DFT results

Q: What does GGA-PBE give for orthorhombic Zr₂VRu₃Si₃ (Amm2, No. 38) (under biaxial strain of -1.2% in the (001) plane)?
A: The lattice constant a is 3.628 Å, the lattice constant b is 11.06 Å, the lattice constant c is 6.737 Å, the density is 7.624 g/cm³, the mean distance to the nearest neighbour is 2.521 Å and the shortest distance from Ru to its first shell of neighbours is 2.383 Å.

Q: What does GGA-PBEsol give for monoclinic ZnAl₂ZrN₄ (Pm, No. 6) (under 6 GPa pressure)?
A: The lattice constant a is 5.249 Å, the lattice constant b is 3.246 Å, the lattice constant c is 5.427 Å, the density is 4.787 g/cm³, the mean distance to the nearest neighbour is 1.905 Å and the shortest distance from Zn to its first shell of neighbours is 1.984 Å.

Task: estimate the GGA-PBE result for HfSnGeSi3N8 (Pm) (at 3 GPa).
Answer: lattice constant a 7.923 Å, lattice constant b 3.098 Å, lattice constant c 7.983 Å, density 5.333 g/cm³, mean distance to the nearest neighbour 1.801 Å and shortest distance from N to its first shell of neighbours 1.691 Å

Task: estimate the GGA-PBEsol result for monoclinic AuAlO₃ (C2/c, No. 15).
Answer: lattice constant a 3.831 Å, lattice constant b 10.35 Å, lattice constant c 5.872 Å, density 8.011 g/cm³, mean distance to the nearest neighbour 1.937 Å and β of the conventional cell 104.4 °

Q: What does GGA-PBE give for monoclinic Ta₄NbWCN₅ (Pm, No. 6) (+2.25% [010] uniaxial strain)?
A: The lattice constant a is 5.187 Å, the lattice constant b is 2.979 Å, the lattice constant c is 9.085 Å, the density is 12.81 g/cm³, the mean distance to the nearest neighbour is 2.079 Å and the shortest distance from W to its first shell of neighbours is 2.009 Å.

Q: What does GGA-PBE give for Co2NiCu (P-6m2)?
A: The lattice constant a is 2.498 Å, the lattice constant c is 8.271 Å, the density is 8.922 g/cm³ and the mean distance to the nearest neighbour is 2.477 Å.

Task: estimate the GGA-PBEsol result for monoclinic BiS₂ (C2/m, No. 12).
Answer: lattice constant a 15.76 Å, lattice constant b 3.993 Å, lattice constant c 11.21 Å, density 6.526 g/cm³, mean distance to the nearest neighbour 2.454 Å and β of the conventional cell 128.0 °

Task: estimate the GGA-PBEsol result for Zr5Al2C3 (R-3m) (-1.6% uniaxial strain along [0001]).
Answer: lattice constant a 3.313 Å, lattice constant c 50.61 Å, density 5.653 g/cm³, mean distance to the nearest neighbour 2.417 Å, shortest distance from C to its first shell of neighbours 2.240 Å and longest distance from C to its first shell of neighbours 2.364 Å

Task: estimate the GGA-PBEsol result for monoclinic GeSi₃O₈ (P2/m, No. 10).
Answer: lattice constant a 4.261 Å, lattice constant b 2.744 Å, lattice constant c 8.546 Å, density 4.734 g/cm³, mean distance to the nearest neighbour 1.798 Å and β of the conventional cell 90.20 °

Q: What does GGA-PBEsol give for Ba2CaAs2 (Cmc21) (+3.6% biaxial strain in the (001) plane)?
A: The lattice constant a is 4.880 Å, the lattice constant b is 18.46 Å, the lattice constant c is 7.910 Å, the density is 4.330 g/cm³, the mean distance to the nearest neighbour is 3.057 Å and the shortest distance from Ca to its first shell of neighbours is 2.912 Å.

Task: estimate the PBE+D3(BJ) result for rhombohedral Sb₂SeTe₂ (R3m, No. 160) (under biaxial strain of -0.8% in the (0001) plane).
Answer: lattice constant a 4.160 Å, lattice constant c 29.36 Å, density 6.540 g/cm³, mean distance to the nearest neighbour 2.946 Å, shortest distance from Te to its first shell of neighbours 2.976 Å and longest distance from Te to its first shell of neighbours 3.164 Å

Task: estimate the r2SCAN+D3(BJ) result for Ti2CS2 (I4/mmm).
Answer: lattice constant a 4.048 Å, density 3.270 g/cm³ and mean distance to the nearest neighbour 2.229 Å